Relaxed structures from a DFT study of Ge on Al's site next to Y on Al's site in AlN (P63mc)

They can include metastable forms, forms that only their symmetry keeps from distorting, and reference structures, such as a clean host or a free molecule. Many lattices were held, and may come from another functional. Learned potentials proposed many of the starting structures, and made any amorphous part.

A supercell with the defect (78 Al, 1 Ge, 80 N and 1 Y atoms, net moment 1 μB), relaxed in HSE06:
160
Lattice="-12.4285 0 0 6.2142 -5.3817 9.9579 -1.5536 13.4542 0" pbc="T T T"
Al -9.346 1.827 0.002
Al -10.889 4.498 0.001
Al -4.643 4.503 0.004
Al -1.567 4.485 -0.001
Al -12.449 7.136 0.006
Al -6.196 7.15 0.005
Al -3.095 7.189 -0.001
Al -1.528 9.879 0.008
Ge -12.295 12.623 0.05
Al -3.075 12.582 0.018
N -4.661 -0.902 1.894
N -1.558 -0.891 1.91
N -9.334 1.8 1.913
N -6.226 1.79 1.893
N -3.112 1.786 1.895
N -0.003 1.794 1.896
N -10.88 4.488 1.902
N -7.773 4.483 1.893
N -4.658 4.485 1.907
N -1.555 4.484 1.902
N -9.322 7.177 1.894
N -6.208 7.166 1.907
N -3.102 7.175 1.903
N -0.003 7.168 1.909
N -10.879 9.873 1.884
N -7.765 9.864 1.892
N -4.655 9.867 1.903
N -1.555 9.868 1.908
N -10.918 -0.91 1.998
N -7.767 -0.906 2.128
Al -10.882 0.915 2.523
Al -7.779 0.914 2.544
Al -4.67 0.893 2.483
Al -1.557 0.9 2.496
Al -9.325 3.596 2.495
Al -6.222 3.587 2.479
Al -3.105 3.578 2.477
Al 0.001 3.59 2.488
Al -10.872 6.279 2.488
Al -7.77 6.275 2.479
Al -4.651 6.278 2.494
Al -1.556 6.275 2.498
Al -9.321 8.972 2.481
Al -6.212 8.967 2.477
Al -3.106 8.963 2.493
Al -0.001 8.966 2.487
Al -7.746 11.649 2.54
Al -1.595 11.647 2.527
Al -4.663 11.665 2.488
Al -10.887 11.646 2.57
N -9.346 -1.81 4.445
N -6.194 -1.802 4.425
N -3.108 -1.783 4.382
N -0.016 -1.794 4.412
N -7.774 0.922 4.432
N -4.666 0.897 4.387
N -1.551 0.896 4.394
N 1.554 0.902 4.411
N -9.319 3.597 4.398
N -6.224 3.584 4.374
N -3.097 3.572 4.367
N 0.009 3.584 4.385
N -7.769 6.277 4.375
N -4.649 6.276 4.402
N -1.552 6.276 4.403
N 1.563 6.278 4.386
N -9.327 8.97 4.382
N -6.219 8.975 4.369
N -3.105 8.964 4.4
N 0.004 8.968 4.379
Al -4.657 4.455 4.934
Al -6.221 7.182 4.94
Al -7.769 -0.896 4.961
Al -4.656 -0.893 4.993
Al -1.562 -0.896 4.993
Al 1.539 -0.895 5
Al -9.325 1.809 5.003
Al -6.213 1.798 4.989
Al -3.109 1.787 4.976
Al -0.002 1.795 4.989
Al -7.763 4.49 4.981
Al -1.55 4.468 4.961
Al 1.556 4.488 4.982
Al -9.314 7.175 4.976
Al -3.098 7.175 5.002
Al 0.014 7.176 4.964
Al -7.774 9.864 4.975
Al -4.669 9.877 4.951
Al -1.543 9.867 4.972
Al 1.55 9.853 5
N -3.127 -3.566 6.835
N -4.656 4.422 6.809
N -1.543 4.452 6.849
N -6.22 7.198 6.824
N -6.234 -3.58 6.862
N 0.026 -3.573 6.853
N 3.107 -3.595 6.893
N -7.774 -0.895 6.873
N -4.663 -0.891 6.886
N -1.557 -0.901 6.89
N 1.555 -0.888 6.891
N -6.215 1.786 6.882
N -3.104 1.78 6.877
N 0.004 1.786 6.883
N 3.107 1.808 6.897
N -7.754 4.502 6.891
N 1.561 4.487 6.882
N -9.3 7.177 6.881
N -3.098 7.172 6.944
N 0.034 7.182 6.851
Al -4.709 6.215 7.338
Al -3.1 3.575 7.448
Al -1.484 6.239 7.426
Al -6.228 8.99 7.408
Al -3.107 9.042 7.412
Al -6.222 -1.787 7.458
Al -3.116 -1.788 7.477
Al 0.006 -1.785 7.473
Al 3.107 -1.793 7.464
Al -7.77 0.893 7.465
Al -4.662 0.898 7.472
Al -1.55 0.894 7.472
Al 1.56 0.902 7.478
Al -6.211 3.574 7.468
Al 0.014 3.577 7.47
Al 3.119 3.601 7.477
Al -7.738 6.301 7.474
Al 1.578 6.281 7.468
Al 0 8.965 7.466
Al 3.107 8.971 7.471
N -4.886 6.014 9.16
N -4.722 -4.405 9.298
N -1.55 -4.218 9.259
N -1.319 6.144 9.28
N 1.543 -4.493 9.369
N 4.65 -4.474 9.371
N -6.23 -1.771 9.365
N -3.135 -1.759 9.373
N 3.104 -1.799 9.37
N 0.026 -1.741 9.37
N -4.664 0.904 9.373
N -1.546 0.896 9.372
N 1.576 0.904 9.375
N 4.647 0.883 9.368
N -6.253 3.515 9.369
N 0.049 3.54 9.37
N -3.09 3.575 9.359
N 3.133 3.608 9.375
N -7.705 6.339 9.406
N 1.633 6.279 9.368
Al 0.014 -3.523 9.945
Al -4.701 4.367 9.939
Al -1.493 4.43 9.944
Y -3.167 7.163 9.872
Al 0.071 7.153 9.948
Al -6.254 -3.551 9.953
Al 3.095 -3.59 9.954
Al -1.56 -0.898 9.95
Al -3.1 1.781 9.953
Al 1.575 4.486 9.956
